Simulation summary

With DFT-PBE, we obtain for monoclinic GeZr$_2$O$_6$ in C2 a Debye temperature derived from elastic moduli of 222.8 K.